DFT results

Calculations on Cs2RbAsBr6 (space group Fm-3m) (under biaxial strain of +1% in the (001) plane) with DFT-PBEsol yield a harmonic average of the effective mass of holes over crystal directions of 1.042 m_e, an energy difference ΔE with respect to the unstrained lattice of 0.841 meV/atom and an average in-plane stress (σxx + σyy)/2 (tensile > 0) of 0.380 GPa.